Cs3 I1 O3 Pt1 (space group P6_3/m)
functional: r²SCAN
formation energy: -1.38 eV per atom

H6 Mn2 Sr1 (space group Fd-3m)
functional: r²SCAN
magnetic moment: 0.61 μB per atom

B1 Ir2 Si1 (space group Pnma)
functional: r²SCAN
formation energy: -0.32 eV per atom

Fe1 Ga1 Mn3 Se6 (space group P6_3)
functional: r²SCAN
magnetic moment: 0.00 μB per atom

RbV2Se4 (space group Pnnm)
functional: r2SCAN+rVV10
formation energy: -1.03 eV per atom

Be2 F6 Mg1 (space group C2)
functional: HSE
magnetic moment: 0.00 μB per atom

Al1 O6 Os1 Sr2 (space group Cmmm)
functional: r²SCAN
largest atomic moment: 1.12 μB
magnetisation: 0.26 T

Mn2As (space group Pm)
functional: r²SCAN
remark: the magnetic order is undecided
largest atomic moment: 4.04 μB
magnetisation: 0.00 T
size of the spin polarisation at Fermi level: 0.0 %
lead of parallel spins over the best other order: -92 meV per magnetic atom
measured: Mn2As (Cu2Sb (C38) type, P4/nmm): ordered moment = 3.7 μB (for Mn, 298 K, A site, neutron diffraction)

As1 Cu1 O1 Th1 (space group P4/nmm)
functional: r2SCAN+rVV10
formation energy: -2.14 eV per atom

beta-NiO(OH) (space group C2/m)
functional: r2SCAN+rVV10
theoretical band gap: 0.12 eV
measured: NiO(OH) (phase not stated): optical gap = 1.75 eV (approximate, n-type, charged electrode material, optical absorption)

B2 K1 Pt2 (space group I4/mmm)
functional: r²SCAN
volume: 18.7 Å³ per atom

Ba2 Ca1 O8 Pd2 Tl2 (space group I4/mmm)
functional: r²SCAN
density: 7.51 g/cm³
energy above competing phases: 85 meV/atom
cohesive energy: 4.36 eV/atom
states at Fermi level: 0.19 per eV per atom

SrMn4Al8 (space group I4/mmm)
functional: r²SCAN
density: 4.04 g/cm³
energy above competing phases: 40 meV/atom
cohesive energy: 3.60 eV/atom
states at Fermi level: 0.46 per eV per atom

AmAsS (space group P4/nmm)
functional: r²SCAN
magnetic moment: 1.98 μB per atom

K2MgCrF6 (space group Cmmm)
functional: r2SCAN+U
largest atomic moment: 3.11 μB
magnetisation: 0.00 T
lead of parallel spins over the best other order: -2 meV per magnetic atom

Cs2 Se2 (space group Pbam)
functional: r2SCAN+rVV10
volume: 37.0 Å³ per atom

Cu4 F12 K3 (space group P4/mmm)
functional: r²SCAN
largest atomic moment: 0.95 μB
magnetisation: 0.00 T
size of the spin polarisation at Fermi level: 0.0 %

Cs1 Cu1 Se4 (space group P2_1)
functional: r²SCAN
mass that the first step takes up as O2: 6.2 %

calcium hafnate (space group Imma)
functional: r2SCANh
theoretical least direct gap: 5.49 eV
density: 6.91 g/cm³
energy above competing phases: 26 meV/atom

rubidium lead fluoride (space group Pnma)
functional: GGA-PBE
formation energy: -2.50 eV per atom

Ge2 Ru2 Y1 (space group I4/mmm)
functional: r²SCAN
shear modulus: 67 GPa
Young's modulus: 175 GPa

Ag3 Gd2 Mg2 Pd1 (space group Pn-3m)
functional: GGA-PBE
shear modulus: 13 GPa
Young's modulus: 37 GPa

Fe5Ti3O12 (space group P1)
functional: r2SCAN+U
formation energy: -2.36 eV per atom

Ba2 Cu2 La1 O7 Tl1 (space group Pmm2)
functional: r²SCAN
theoretical band gap: 0.37 eV

delafossite CoPdO2 (space group R-3m)
functional: r2SCAN+U
formation energy: -1.00 eV per atom

Co5 Gd1 (space group P6/mmm)
functional: GGA-PBE
largest atomic moment: 7.12 μB
magnetisation: 0.01 T
size of the spin polarisation at Fermi level: 79 %
lead of parallel spins over the best other order: -32 meV per magnetic atom
measured: saturation magnetisation = 0.36 T (CaCu5 type, 298 K)

M-yttrium niobate
functional: r²SCAN
density: 5.53 g/cm³
energy above competing phases: -113 meV/atom
cohesive energy: 7.12 eV/atom
measured: density = 5.52 g/cm³

CmFe4P12 (space group Im-3)
functional: r²SCAN
shear modulus: 134 GPa
Young's modulus: 316 GPa

Ga1 Mg1 Pt1 (space group F-43m)
functional: r²SCAN
density: 8.65 g/cm³
energy above competing phases: 92 meV/atom
cohesive energy: 4.10 eV/atom
states at Fermi level: 0.42 per eV per atom

B20 NiSi (space group P213)
functional: GGA-PBE
theoretical band gap: 0.00 eV
measured: NiSi (Pnma): band gap = 0 eV (metallic, no gap)

Al1 Pt1 Zr1 (space group Pnma)
functional: r²SCAN
bulk modulus: 165 GPa

N3 P2 Rb1 S1 (space group C2/m)
functional: r2SCAN+rVV10
shear modulus: 20 GPa
Young's modulus: 51 GPa